Computed values

RhCl(PF3) adsorbed on Rh(111) was studied in rev-vdW-DF2, where its shortest bond from adsorbate Rh to surface Rh equals 2.47 Å, its shortest bond from adsorbate Cl to surface Rh equals 2.42 Å, its shortest bond from adsorbate P to surface Rh equals 2.22 Å, its Rh-Cl bond length within the adsorbate equals 2.32 Å, its Rh-P bond length within the adsorbate equals 2.38 Å and its longest F-P bond length within the adsorbate equals 1.62 Å.